Simulation summary

compound, symmetry, system, method, remark, result
monoclinic Sr-Pd-In compound Sr2Pd2In3, "C2/m, monoclinic", -, DFT-HSE06, -, density of states within about 0.4 eV of the Fermi energy 0.431 states/eV per atom
cubic V-Ir-Ga compound V6IrGa, "Pm-3, cubic", "neutral vanadium-on-iridium antisite defect, simulation box of 32 atoms", DFT (LDA), -, density of states within about 0.4 eV of the Fermi energy 0.984 states/eV per atom
orthorhombic Hf-Zr compound Hf7Zr3, "Immm, orthorhombic", "(100) facet, film thickness 9.6 Å", DFT-PBEsol, -, work function φ 4.23 eV
monoclinic hafnium titanium carbide (HfTi4C5), "C2/m, monoclinic", "neutral carbon monovacancy (next to 2 Hf and 4 Ti), 30-atom cell, chemical potentials of the pure elements", DFT-PBEsol, -, defect formation enthalpy ΔHf 0.85 eV
orthorhombic Ca-Mg-La-Pt compound CaMg3La2Pt4, "C222, orthorhombic", -, vdW-DF-C09, -, density of states within about 0.4 eV of the Fermi energy 0.525 states/eV per atom
cubic cobalt aluminum silicide (Co2Al3Si), "Fd-3m, cubic", "substitutional iron impurity at the cobalt site, 1-in-8 replacement", DFT (LDA), -, density of states within about 0.4 eV of the Fermi energy 0.327 states/eV per atom
cubic HoOH, "F-43m, cubic", -, PBEsol+SOC, -, total magnetic moment per atom 1.29 μB per atom
scandium gallium nitride (Sc3Ga2N5), -, "film with its surfaces parallel to the (001) planes, slab thickness ca. 8 Å, Miller indices {110} in the underlying cubic lattice, As substitution at the outermost N positions", DFT-PBEsol, -, average nearest-neighbor distance 2.221 Å; distance between the outermost atomic planes 8.391 Å; nearest-neighbor distance between a substituted site and the rest of the film 2.522 Å
tetragonal Au-Ag compound Au3Ag5, "I-4m2, tetragonal", -, EAM (force field), -, atomic volume 16.8 Å³ per atom
cubic Mn-Rh-Ni-Al compound MnRhNiAl, "F-43m, cubic", -, DFT-PBEsol, -, a-axis lattice constant 5.862 Å; calculated density 8.028 g/cm3; average nearest-neighbor distance 2.538 Å; min. internuclear distance 2.538 Å
ZrAuGa2, P4/mmm, "Li substituting for Ga, 1 in 16", DFT-r2SCAN, doubtful, substitution energy E_sub 0.11 eV
orthorhombic niobium ruthenium phosphide (NbRuP), "Pnma, orthorhombic", -, BEEF-vdW, -, density of states within about 0.4 eV of the Fermi energy 0.437 states/eV per atom
monoclinic Ca3SnPb2Hg3O6Cl6, "Cm, monoclinic", -, DFT-HSE06, -, average bond length from Pb to its 3 closest atoms 2.373 Å; average bond length from Sn to its 3 closest atoms 2.160 Å
trigonal strontium calcium silicide (SrCaSi4), "P-3m1, trigonal", -, DFT-PBEsol, -, atomic volume 21.9 Å³ per atom
tetragonal CuIn2AsSe2, "I-4m2, tetragonal", "(100) facet, film thickness 8.4 Å", DFT-HSE06, -, electron affinity χ 4.38 eV
SrPd2P4, I4/mmm, "(100) surface, 13.8 Å film", HISS, -, E_vac − E_VBM 4.67 eV
trigonal TaMoS3Se, "P-3m1, trigonal", "neutral selenium monovacancy, 36-atom cell, chemical potentials of the pure elements", PET-OMat-S (machine-learned potential), doubtful: it includes the strain energy of another functional's geometry, defect formation enthalpy ΔHf 2.56 eV
hexagonal Gd-Pd-Al compound GdPdAl, "P-62m, hexagonal", "(10-10) facet, film thickness 6.2 Å", PBEsol+SOC, -, maximum spin magnetic moment on a single atom 6.756 Bohr magnetons; maximum on-site orbital magnetic moment (absolute value) 0.203 Bohr magnetons
tetragonal barium indium silicide (Ba5InSi2), "I4/mcm, tetragonal", "neutral indium monovacancy, simulation box of 32 atoms", DFT-PBEsol, -, density of states within about 0.4 eV of the Fermi energy 0.862 states/eV per atom
Ta3TiV2C6, P3m1, "Ge substituting for C (site 2 of 6), 1 in 24", DFT-HSE06, "doubtful: the cells may differ in a second way, such as a distortion that only some of them made, so their differences needn't come from the stated change", density of states within about 0.4 eV of the Fermi energy 0.273 states/eV per atom
monoclinic HfZr2STe5, "Cm, monoclinic", -, TM, doubtful: it includes the strain energy of another functional's geometry, ΔEf -1.03 eV atom⁻¹
monoclinic Co-Ni-Cu compound Co3Ni4Cu, "P2/m, monoclinic", "neutral interstitial carbon atom, simulation box of 32 atoms", r2SCAN+rVV10, -, density of states within about 0.4 eV of the Fermi energy 0.946 states/eV per atom; spin polarization around the Fermi energy -69.04 %; cell spin magnetic moment 30.9 Bohr magnetons; maximum spin magnetic moment on a single atom 1.988 Bohr magnetons
monoclinic calcium zinc fluoride (CaZnF5), "C2/c, monoclinic", "substitutional cadmium impurity at the zinc site, 1-in-4 replacement", DFT-PBEsol, -, density of states within about 0.4 eV of the Fermi energy 0.697 states/eV per atom
Zr3TiSe8, R-3m, -, PET-OMat-S (machine-learned potential), doubtful: it includes the strain energy of another functional's geometry, ΔEf -1.27 eV atom⁻¹
tetragonal CuIn2PSe2, "I-4m2, tetragonal", "(100) facet, film thickness 4.1 Å", DFT-PBEsol, -, E_vac − E_VBM 4.80 eV
orthorhombic lithium thallium chloride (Li2TlCl3), "Immm, orthorhombic", "(010) facet, film thickness 5.1 Å", DFT-HSE06, -, specific surface energy 0.07 J m-2
V2Sn, I4/mmm, "(100) surface, 6.5 Å film", mBEEF, doubtful: it includes the strain energy of another functional's geometry, specific surface energy 2.05 J m-2
SrCa2Te3, P-3m1, -, DFT-PBEsol, -, atomic volume 32.7 Å³ per atom
KTl4Br5, Immm, "Se substituting for Br (site 1 of 3), 1 in 15", DFT-r2SCAN, -, "a-axis lattice constant 4.658 Å; unit cell dimension b 6.632 Å; unit-cell parameter c 23.51 Å; ⟨dNN⟩ (dopant site, 6-fold coordination) 3.146 Å; volume change per atom -2.010 %"
Sr2HfTiO6, C2/m, "Sn substituting for Ti, 1 in 4", DFT-HSE06, -, substitution energy E_sub 4.94 eV
Cs2SeCl6, Fm-3m, "neutral Se interstitial, 36-atom cell", DFT-HSE06, -, calculated largest gap near EF 1.070 eV; calculated E_gap (HOMO-LUMO) 0.000 eV
Mg3GaSn4, Pmmm, "neutral Sn-on-Ga antisite, 32-atom cell, from the pure elements", DFT (LDA), doubtful: it includes the strain energy of another functional's geometry, defect formation enthalpy ΔHf 0.09 eV